DFT results

Hg3PbSn2Ca3O6Cl6 [No. 8] by GGA-PBEsol → polycrystalline transverse sound velocity 1.746 km s⁻¹, elastic-constant Debye temperature T_D 214.9 K
Ag2ThBa2Se5 [No. 12] by GGA-PBEsol → polycrystalline transverse sound velocity 1.700 km s⁻¹, elastic-constant Debye temperature T_D 187.1 K
Al2NbTa3Mo2C6 [No. 6] by PET-MAD-S 1.6 (machine-learned potential) → polycrystalline transverse sound velocity 2.341 km s⁻¹, elastic-constant Debye temperature T_D 349.0 K
Al4GaInP6 [No. 1] by HSE06 → polycrystalline transverse sound velocity 3.968 km s⁻¹, elastic-constant Debye temperature T_D 474.5 K
Pt3Ni5Zr [No. 44] by EAM (force field) → polycrystalline transverse sound velocity 1.955 km s⁻¹, elastic-constant Debye temperature T_D 278.4 K
NiCu3Ba2P8 [No. 115] by PET-OMat-S (machine-learned potential) → polycrystalline transverse sound velocity 2.813 km s⁻¹, elastic-constant Debye temperature T_D 351.4 K
In2AlAs3 [No. 36] by PET-OMat-S (machine-learned potential) → polycrystalline transverse sound velocity 2.443 km s⁻¹, elastic-constant Debye temperature T_D 268.7 K
GaIn3Fe2Se8 [No. 5] by PET-OMat-S (machine-learned potential) → polycrystalline transverse sound velocity 1.809 km s⁻¹, elastic-constant Debye temperature T_D 198.3 K